First-principles data

compound, system, method, remark, reaction threshold energy from thermochemistry at 0 K [eV]
gas-phase DEA reaction NiHF + e⁻ → NiH⁻ + F, -, B2GP-PLYP-D3(BJ)//ωB97X-D3(BJ), not checked against measurements; a ground state's spin is unsure, 4.37
the gas-phase dissociative ionization e⁻ + Zr(NCO)(OMe)3 → Zr(NCO)(OMe)2 + OCH3⁺ (rearranged) + 2 e⁻, -, B2GP-PLYP-D3(BJ)//ωB97X-D3(BJ), not checked against measurements, 12.17
Co(CO)⁺ + NO⁻ channel in the electron-impact ion-pair dissociation of gas-phase Co(CO)(NO), -, CCSD(T)//ωB97X-D3(BJ), not checked against measurements; some of this molecule's thresholds have a large triples correction, 9.00
electron-induced loss of a singly charged iodine cation from gas-phase CHClI2 leaving neutral CHClI and 2 free electrons, -, r²SCAN-D4//ωB97X-D3(BJ), -, 12.08
gas-phase dissociative electron attachment e⁻ + Si(nPr)Cl → SiCl + nPr⁻, -, PBE0-D3(BJ)//ωB97X-D3(BJ), not checked against measurements, 3.04
the gas-phase dissociative electron attachment e⁻ + VI → V + I⁻, -, B2GP-PLYP-D3(BJ)//ωB97X-D3(BJ), not checked against measurements; a ground state's spin is unsure, 0.00
gas-phase electron-impact dissociative ionization e + WHF2 → WF2⁺ + H + 2e, -, r²SCAN-D4//ωB97X-D3(BJ), not checked against measurements; a ground state's spin is unsure, 11.06
electron-induced loss of a singly charged oxygen cation from gas-phase HfOI2 leaving neutral HfI2 and 2 free electrons, -, PBE0-D3(BJ)//ωB97X-D3(BJ), not checked against measurements, 21.20
gas-phase dissociative ionization e⁻ + CuCl(PMe3) → Cu(PMe3) + Cl⁺ + 2 e⁻, -, r²SCAN-D4//ωB97X-D3(BJ), not checked against measurements, 18.23
the gas-phase dissociative electron attachment e⁻ + ZrH3(SH) → ZrH3⁻ + SH, -, ωB97M-V//ωB97X-D3(BJ), not checked against measurements; a ground state's spin is unsure, 3.28
the gas-phase dissociative ionization e⁻ + AlCl2(NH2) → AlCl(NH2) + Cl⁺ + 2 e⁻, -, ωB97M-V//ωB97X-D3(BJ), not checked against measurements, 18.17
gas-phase dissociative electron attachment e⁻ + c-C5F10 → C5F9⁻ (SMILES F[C]1C(F)(F)C(F)(F)C(F)(F)C1(F)F) + F, parent molecule: decafluorocyclopentane, ωB97M-V//ωB97X-D3(BJ), not checked against measurements, 1.63